formula  space group  case  theory  remark  result
HfNbZn₂  P4/mmm  substitutional Ta impurity at the Hf site (Ta(Hf)), 1 in 8  MS-PBEl  -  average DOS within approximately ±0.4 eV of the Fermi level 0.592 states/eV per atom
Hf₂Ti₂N₃  P-1  neutral antisite Hf on the Ti sublattice (Hf(Ti)), 35-atom cell, from the pure elements  DFT-r2SCAN  -  ΔEf 0.65 eV
PbSn₂Te₃(100) surface  Immm  6.7 Å film  HSEsol+SOC  -  calculated band-gap energy 0.00 eV
TeSe₂  C2/m  2D sheet, 2 layers  DFT (LDA)  -  conduction band minimum below the vacuum level 4.38 eV
BaZrWN₄  P2₁/m  -  DFT-r2SCAN  doubtful  directionally averaged hole effective mass (harmonic mean) 1.545 mₑ
Sr₂CoCuP₂  P-6m2  -  MACE-MPA-0 (machine-learned potential)  -  arithmetic mean of the Voigt and Reuss shear moduli 37.66 GPa; VRH Young's modulus 96.01 GPa; elastic constant C11 136.3 GPa; elastic constant C12 54.54 GPa; elastic constant C13 37.29 GPa; elastic constant C33 114.3 GPa
body-centered cubic columbium  -  Zn at a substitutional site (Zn(Nb)), 1 in 32  DFT-PBEsol  -  average DOS within approximately ±0.4 eV of the Fermi level 1.304 states/eV per atom
Ta₃WCo₈  P3m1  substitutional Nb impurity at the Ta site (Nb(Ta)) (next to 12 Co, 1 Ta and 3 W), 1 in 9  SG4  -  average DOS within approximately ±0.4 eV of the Fermi level 1.476 states/eV per atom